DFT results

At the DFT-r2SCAN level, Ni₂P (nickel phosphide) [Fm3̄m, no. 225] shows a lowest optical phonon at the zone centre (negative if imaginary) of 233.8 cm⁻¹, an electron-phonon coupling constant λ of 0.389 and an electrons' mean free path at 300 K of 7.802 nm.